tetragonal ScNi2Ge3 (space group I4/mmm), (001) surface plane, 11.9 Å slab by r²SCAN -> mean distance to the nearest neighbour 2.426 Å, distance between the film's outermost nuclei 9.692 Å, shortest distance between two atoms 2.251 Å
trigonal CaIr2O6 (space group P-31m), (10-11) surface plane, 9.9 Å slab by r²SCAN (remark: doubtful) -> mean distance to the nearest neighbour 1.957 Å, distance between the film's outermost nuclei 8.824 Å, shortest distance between two atoms 1.785 Å
tetragonal Sc5Zn4Al (space group P4/mmm), (110) surface plane, 9.3 Å slab by r²SCAN -> mean distance to the nearest neighbour 2.843 Å, distance between the film's outermost nuclei 7.332 Å, shortest distance between two atoms 2.809 Å
monoclinic Mg2Nb2O7 (space group C2/m), (110) surface plane, 10.4 Å slab by HSE06 -> mean distance to the nearest neighbour 1.890 Å, distance between the film's outermost nuclei 9.390 Å, shortest distance between two atoms 1.820 Å
tetragonal ScAl2Si (space group I-4m2), (100) surface plane, 9.7 Å slab by r²SCAN -> mean distance to the nearest neighbour 2.705 Å, distance between the film's outermost nuclei 8.156 Å, shortest distance between two atoms 2.562 Å
TlPtAsO6 (space group P312), (11-20) surface, 10.2 Å film by HSE06 -> mean distance to the nearest neighbour 1.874 Å, distance between the film's outermost nuclei 9.472 Å, shortest distance between two atoms 1.705 Å
In4AlP4Sb (space group I-4m2), (100) surface, 8.4 Å film by PBEsol -> mean distance to the nearest neighbour 2.505 Å, distance between the film's outermost nuclei 7.469 Å, shortest distance between two atoms 2.339 Å
Ca2Pd2Bi (space group C2/c), (010) surface, 8.5 Å film by r²SCAN -> mean distance to the nearest neighbour 2.772 Å, distance between the film's outermost nuclei 6.853 Å, shortest distance between two atoms 2.644 Å
Ca2AlF8 (space group C2/m), (100) surface, 13.1 Å film by r²SCAN -> mean distance to the nearest neighbour 1.959 Å, distance between the film's outermost nuclei 11.12 Å, shortest distance between two atoms 1.774 Å
tetragonal HfTa2N (space group P4/nmm), (100) surface plane, 8.1 Å slab by r²SCAN -> mean distance to the nearest neighbour 2.284 Å, distance between the film's outermost nuclei 6.590 Å, shortest distance between two atoms 1.983 Å
tetragonal Pd2AgGa (space group P4/mmm), (110) surface plane, 4.1 Å slab by r²SCAN -> mean distance to the nearest neighbour 2.612 Å, distance between the film's outermost nuclei 2.357 Å, shortest distance between two atoms 2.546 Å
monoclinic TiSnSe4 (space group C2/m), sheet, 1-layer slab by rVV10 -> mean distance to the nearest neighbour 2.632 Å, height between the outermost atoms 3.196 Å, lattice constant a 3.675 Å, lattice constant b 6.688 Å